Formula; Space group; Theory; Remark; net spin moment [Bohr magnetons per atom]
CrWSiO₈; #20; r2SCAN+rVV10; -; 0.00
cobalt tantalum germanide (Co₂TaGe); #139; r2SCAN; -; 0.00
bismuth zinc niobium oxide (BiZnNbO₆); #113; r2SCAN; -; 0.00
RbMoO3; Pm-3m; r2SCAN+rVV10; -; 0.00
intermetallic TbCu₂Tl; #225; PBEsol; 4f moments left out; 0.00
magnesium manganese oxide (MgMnO₂); #166; r2SCAN+U; -; 0.00
intermetallic Ti₂MnRh; #225; r2SCAN; -; 0.00
thorium tantalum nitride (ThTaN₃); #63; r2SCAN; -; 0.00
GaVI₂Br; #63; r2SCAN+rVV10; the magnetic order is undecided; 0.60
intermetallic MgRh₂Sn₂; #164; r2SCAN; -; 0.00
SrCa15SmCu31O64; P1; r2SCAN+U; 4f moments left out; 0.00
SeO₂; #19; r2SCAN+rVV10; -; 0.00
barium lanthanum platinum silicide (BaLaPtSi₃); #67; r2SCAN; -; 0.00
intermetallic Mg₃Ni₂; #65; r2SCAN; -; 0.00
sodium lanthanum gallium sulfide (NaLa₄GaS₈); #82; r2SCAN+rVV10; -; 0.00
gadolinium tungsten oxide (Gd₆WO₁₂); #148; r2SCAN; -; 0.00
Sr₂SiO₄; #62; HSE06; -; 0.00
intermetallic LaRh₂Al₃; #63; r2SCAN; -; 0.00
Ta3V4C5As3; P3m1; r2SCAN; -; 0.00
Y10HfN12; I4mm; PBEsol; -; 0.00
Sr8Zn4Ta3SbO20F4; P-1; r2SCAN+rVV10; -; 0.00
indium aluminum nitride (InAl₃N₄); #8; r2SCAN; -; 0.00
ZrRe2; R-3m; r2SCAN; -; 0.00
intermetallic CoNi₂; #63; r2SCAN; -; 1.10
Cs₁₀Si₄Te₃; #1; r2SCAN; -; 0.00
Mg13Cd4Al12; I-43m; r2SCAN; -; 0.00
intermetallic MnOs₂; #10; r2SCAN; -; 0.00
YPt2GaSi; P4/nmm; r2SCAN; -; 0.00
rubidium indium telluride (RbInTe₂); #15; r2SCAN+rVV10; -; 0.00
Ra2BaLaPd4; Pm; r2SCAN; -; 0.00
ZnMoO4; P2/c; r2SCAN+rVV10; -; 0.00
nickel platinum boride (NiPt₂B); #62; r2SCAN; -; 0.00